Calculated properties

r2SCAN+D3(BJ)+SOC predicts that the (100) surface of AuAg4In (Cmmm) (8.2 Å film) (remark: doubtful) has a density of states within about 0.2 eV of the Fermi energy of 0.306 states/eV per atom.
PBEsol predicts that a neutral Mn-on-Pt antisite (site 1 of 4) in La2MnPt9 (P4/mmm, tetragonal) (24-atom supercell, referenced to the pure elements) has a defect formation enthalpy ΔH_f of -0.21 eV.